Computed values

[r²SCAN+rVV10] amorphous HfO2 bearing 6.7 fluorine atoms per square nanometer, surface F atom (bonded to Hf; 1.7 Å below the adsorbate-free surface's top heavy atom) beside intact adsorbed AsH3, adsorbed at a surface density of 0.84 × 10¹⁴ per cm² (remark: one small patch, and a learned potential made the glass; the surface is metastable, as it has a lower form; a bond of the surface opens): F–Hf bond length = 1.96 Å